With r2SCAN ΔSCF on r2SCAN+rVV10 geometries, we obtain for a C atom (in C6H17HfN2; bonded to 3 H and N; 3.2 Å above the adsorbate-free surface's top heavy atom) of the adsorbed product of the step O-Hf(NEtMe)3* + H2 → O-HfH(NEtMe)2* + HNEtMe (earlier: Hf(NEtMe)4 binds at O-H and loses NEtMe as HNEtMe) on α-cristobalite SiO2(101) with 4.9 single silanols per nm² (coverage 0.61 per nm²) (remark: its lab check passed, but had no case like this; the product may have lower forms) a core-level C 1s binding energy (from the vacuum level of the adsorbate-free surface, calibrated to one measured line) of 291.19 eV.